DFT results

austenite (Fe) by GGA-PBE (remark: not the ground state) -> magnetization M 1.0 μB per atom; vs measured: Fe (fcc, Fm-3m): saturation moment per atom 2.5 μB (film, metastable fcc, epitaxial, high-spin, lattice constant 3.65 A)
SnVH₃ (space group Cmcm, no. 63) by GGA-PBEsol -> magnetization M 0.3 μB per atom
Na₂CoSnO₄ (space group C2/m, no. 12), -1% biaxial strain parallel to (001) by GGA-PBE -> magnetization M 0.4 μB per atom
L12 TiCo₃ (space group Pm-3m, no. 221), -1% biaxial strain parallel to (110) by GGA-PBEsol (remark: doubtful) -> magnetization M 0.1 μB per atom